Calculated properties

Formula & Space group & Theory & Remark & Result \\
\hline
PtSb2 & P-3m1 & PBE & doubtful & lattice constant a 3.995 Å; lattice constant c 5.314 Å \\
orthorhombic AlB4Nb & Pmmm, #47 & PBE & - & lattice constant a 3.043 Å; lattice constant b 3.310 Å; lattice constant c 5.283 Å; density 5.089 g/cm³; mean distance to the nearest neighbour 1.962 Å; shortest distance from B to its first shell of neighbours 1.716 Å \\